DFT results

gas-phase dissociation AsCl2(OiPr) → AsCl2 + OiPr / r2SCAN-D4//ωB97X-D3(BJ) (remark: not checked against measurements) / bond dissociation energy at 0 K 3.07 eV
CH3CHNCH3(ads) → CH3CNCH3(ads) + H(ads) on Al-terminated NiAl(100) / RPBE//rev-vdW-DF2 (remark: not checked against measurements) / reaction energy (each species adsorbed separately) -0.17 eV
tBuNH2 adsorbed on bare monoclinic HfO2(-111), coverage 0.76 per nm², intact / r2SCAN+rVV10 / deformation energy of the surface 0.35 eV / deformation energy of the adsorbate 0.08 eV / interaction energy of the deformed adsorbate and surface -2.19 eV / nonlocal dispersion term of the adsorption energy -0.45 eV
clean Ir(111), band of the bend of IrH bonded to 9 Ir and Si (the higher in wavenumber of 2 such; one mode per cell) at the reacting site before the step SiH2Cl* → SiH2* + Cl* (earlier: SiH2Cl2 dissociates at its bond to Cl), simulation cell of 1.0 nm² / PBEsol (remark: such values missed their lab check in r2SCAN+rVV10; one H had left the Si atom beforehand, which the equation doesn't show) / harmonic wavenumber 370 cm-1
cubic yttrium oxide (Ia-3, No. 206), Sb_{Y}, charge +1, spin 1/2, on the Y site with 6 O at a mean 2.28 Å, about C3 symmetry, nucleus: Sb with 6 O at 2.12 to 2.22 Å, part of the defect and with the most spin / HSE06 (remark: this charge is never the stable one) / quadrupole coupling eQVzz/h of ¹²¹Sb -45.2 MHz / field-gradient asymmetry η 0.00 / net spin on the atom (in its Voronoi cell) 0.277 electrons / net s spin on the atom (in its PAW sphere) 0.342 electrons / net p spin on the atom (in its PAW sphere) -0.008 electrons / net d spin on the atom (in its PAW sphere) -0.003 electrons
amorphous multicomponent oxide with In, Ga and Zn cations in a mole ratio of 2:1:1, nearest metal to an H on metal at an O vacancy holding one H (charge +1) / HSE06 ΔSCF on r2SCAN geometries (remark: not checked against measurements; a learned potential made the glass; without the cell's charged background, about 0.2 eV higher per unit of positive charge) / core-level Ga 2p binding-energy shift (relative to its element's mean in the defect-free film, mean over 8 sites where that is Ga) 0.27 eV / core-level Ga 2p binding-energy shift (relative to its element's mean in the defect-free film, lowest of 8 sites where that is Ga) -0.05 eV / core-level Ga 2p binding-energy shift (relative to its element's mean in the defect-free film, highest of 8 sites where that is Ga) 0.63 eV
CH3CH(CH3)OH* dissociation to CH3CH(CH3)O* + H* on I/Mo(110) with 5.3 I atoms/nm², A = 1.12 nm² / optB88-vdW//rev-vdW-DF2 (remark: the same calculation in rev-vdW-DF2 missed its lab check on clean surfaces' barriers) / activation barrier from the adsorbed reactant 0.53 eV / energy of the transition state less that on the clean surface, both relative to the gas 0.50 eV
Bi3SbTe6 (R-3m, No. 166), Li_{i}, ordered compound, μi set to the pure elements / r2SCAN+rVV10 with HSE06 band edges (remark: a lower state may be missing; not checked against measurements) / formation energy with Fermi level in mid gap -1.35 eV / most stable charge with Fermi level in mid gap 1 e
AlN(0001) with three F for every four top Al atoms and adsorbed CO, intact molecule, surface coverage 1.00 nm^-2 / rev-vdW-DF2//r2SCAN+rVV10 (remark: not checked against measurements; the slab has an unscreened polarization field; a bond of the surface opens) / adsorption energy (negative if bound) -0.96 eV
NH2 adsorbed on β-Si3N4(10-10) with 4.5 NH2 and 4.5 NH per nm², intact molecule, surface coverage 0.76 nm^-2 / rev-vdW-DF2//r2SCAN+rVV10 (remark: not checked against measurements) / adsorption energy (negative if bound) -0.39 eV
hexagonal La2O3 (P-3m1), Cu on La's site, net spin 2 μB at charge +2 and 1 μB at charge +1 / HISS (remark: it has rearranged away from the named sites; the same atoms are lower as another defect; the host also self-traps holes; such barriers missed their lab check, and real ones can be far lower) / classical capture barrier from the configuration-coordinate curves (hole capture at charge +1) 0.00 eV / Marcus capture barrier (hole capture at charge +1) 0.00 eV
amorphous In-Zn oxide (In:Zn = 5:1), In atom (neighbours O at 2.18, 2.20, 2.22, 2.26 and 2.32 Å; H at 1.78 Å; nearest metal In at 3.08 Å; 1.78 Å from the defect) at interstitial H (charge -1; as H on metal; nearest metals In at 1.8 Å, In at 2.3 Å, In at 2.5 Å, In at 3.1 Å and In at 3.1 Å) / LAK ΔSCF on r2SCAN geometries (remark: not checked against measurements; a learned potential made the glass; usually not the lowest form at this charge; includes a lasting rearrangement of the glass; without the cell's charged background, about 0.2 eV higher per unit of positive charge) / core-level In 3d binding-energy shift (relative to its element's mean in the defect-free film) 0.09 eV
α-quartz GeO2 (P3121), P on Ge's site next to a vacancy of Ge, charge -1, atom: Ge with 5 O at 1.77 to 1.94 Å, 3.1 Å from the defect / HSE06 ΔSCF on r2SCAN geometries (remark: such values missed their lab check) / core-level Ge 2p binding-energy shift (relative to the perfect crystal) -0.68 eV
N monomer on Au(111) / PBEsol (remark: not checked against measurements) / adsorption energy from the free atom (negative if bound) -3.129 eV
near-interface N_O with added H in a-SiO2/a-InGaZnO4 (model 2), distance from interface 1 into the amorphous SiO2: 1.8 Å / HSE06 (remark: one site in one model; shallow levels aren't counted; the passivant doesn't stay bonded at the defect; includes a wider rearrangement of the stack; a more oxidized form may be more stable) / stable charge with the Fermi level at the VBM of amorphous InGaZnO4 4 e
sphalerite-type ZnO with Na and Sc occupying 8.33% and 8.33% of the cation sublattice, respectively, unstressed, disorder represented by a single Zn40Na4Sc4O48 quasirandom cell / HSE06 on r2SCAN+rVV10 geometries (remark: this method missed its lab check) / calculated band gap (counting any defect levels) 2.48 eV